DFT results

compound & space group & system & functional & remark & result & expt. \\
\hline
ZrSiO4 & P2 & - & DFT (PBE) & - & formation energy -2.96 eV per atom & ZrSiO4 (phase not stated): formation enthalpy = -2023.8 kJ/mol (298 K) \\
orthorhombic MoTiTa$_{2}$S$_{8}$ & Pmm2, No. 25 & point defect Mo$_\text{Ta}$ (q = 0) (site 2 of 2), supercell size: 24 atoms & r2SCAN+D3(BJ) & - & mean outward shift of the defect site's first shell of neighbours -0.026 Å; largest shift of a host atom 0.053 Å & - \\
rhombohedral BiSbSe$_{2}$Te & R3m, No. 160 & two-dimensional structure, 2-layer & HSE06 hybrid DFT & doubtful: the run may have ended in a false, metastable or unconverged electronic or spin state & ionization energy 5.58 eV & - \\
cubic NiMnAs(110) surface & F$\bar{4}$3m, No. 216 & 6.0 Å thick film & r2SCAN meta-GGA & - & magnetic moment 1.35 μB per atom & - \\
Al2NP & P3m1 & (11-20) surface, 3.5 Å film & LAK & - & calculated band gap 3.05 eV & - \\
Sn$_{2}$HfS$_{5}$Se & - & two-dimensional structure & r2SCAN meta-GGA & - & ionization energy 6.50 eV & - \\
InGaSb2 & Pmn21 & (100) surface, 6.7 Å film & DFT (PBE) & - & electron affinity 4.32 eV & - \\
In3GaSe3S & Pm & - & PBE+D3(BJ) & - & bulk modulus 28 GPa & - \\